Simulation summary

rhombohedral Ta3W3Al2 (R32) was studied in AM05 (remark: doubtful: it includes the strain energy of another functional's geometry), where its formation energy equals -0.11 eV/atom. Within PET-OMat-S (machine-learned potential), MgScB4 (Immm) is found to have a bulk modulus of 164 GPa. The (100) surface of orthorhombic Ga2Al3P2As3 (Imm2) (7.9 Å thin film) was studied in DFT (PBEsol), where its electron affinity equals 4.30 eV. tetragonal Sr5Si2Se (P4/mmm) was studied in DFT (PBEsol), where its density of states within about 0.4 eV of the Fermi level equals 0.647 states/eV per atom. Within HSEsol, the (11-20) surface of hexagonal WO3 (P6/mmm) (12.3 Å thin film) is found to have a calculated smallest direct gap of 1.832 eV. Measurements on bulk WO3 (P21/c) find a smallest direct gap of 3.5 eV (direct optical gap, photoelectrochemical). rhombohedral Pd4SeS7 (R3) was studied in PET-OMAD-S (machine-learned potential) (remark: doubtful: the cell and its end members may not have kept one structure), where its energy of mixing from PdSe2 and PdS2 in the Pa-3 structure equals 8.141 meV/atom. Within DFT (PBEsol), a Zn-for-Al substitution (Zn_Al) (site 3 of 4) in orthorhombic InAl4P3As2 (Imm2) (substitution level 1/12) is found to have a substitution energy of 1.39 eV. Within DFT (LDA), a thin film exposing the (010) face of WGeSi (t_film ≈ 8 Å, surface ∥ parent {001}_tet) is found to have a density of states within about 0.2 eV of the Fermi level of 0.590 states/eV per atom.